Calculated properties

hybrid DFT (HSE06) run on monoclinic indium gallium aluminum antimonide In₄GaAlSb₆ [C2], Cd_{In} (site 2 of 4), 1 in every 12 substituted finished: density of states within about 0.4 eV of the Fermi energy = 0.334 states/eV per atom
DFT (r2SCAN) run on hexagonal zirconium gold carbide Zr₂AuC [P6₃/mmc], neutral V_{Zr}, supercell size: 32 atoms finished: density of states within about 0.4 eV of the Fermi energy = 0.657 states/eV per atom
AM05 run on orthorhombic intermetallic AuAl [Pnma], Fe_{Au}, Fe doping level: 12.5% finished: density of states within about 0.4 eV of the Fermi energy = 0.345 states/eV per atom, spin polarization around the Fermi energy = -27.65 %, maximum site-projected spin moment = 1.573 μ_B
hybrid DFT (HSE06) run on RuP [C2/m] finished: density of states within about 0.4 eV of the Fermi energy = 0.281 states/eV per atom
DFT (LDA) run on orthorhombic W₃ReS₄Se₄ [Pmm2], Te_{Se} (site 2 of 2), 1 in every 8 substituted finished: density of states within about 0.4 eV of the Fermi energy = 0.230 states/eV per atom, total magnetic moment per cell = 0.004 μ_B, maximum site-projected spin moment = 0.001 μ_B
r2SCAN+rVV10 run on rhombohedral bismuth gallium tin telluride BiGaSnTe [R3m], P_{Sn}, 1 in every 7 substituted finished: density of states within about 0.4 eV of the Fermi energy = 0.157 states/eV per atom
DFT (LDA) run on rhombohedral Zr₄NbC₂N₃ [R3m], Sn_{Zr} (site 2 of 4), Sn doping level: 6.25% (remark: doubtful: the cells may differ in a second way, such as a distortion that only some of them made, so their differences needn't come from the stated change) finished: density of states within about 0.4 eV of the Fermi energy = 0.272 states/eV per atom
DFT-PBEsol run on IrCuO4 [I41md] finished: density of states within about 0.4 eV of the Fermi energy = 0.597 states/eV per atom, Hill shear modulus = 64.31 GPa, E_Hill = 175.2 GPa, elastic tensor component C11 = 410.7 GPa, elastic tensor component C12 = 63.63 GPa, elastic tensor component C13 = 151.8 GPa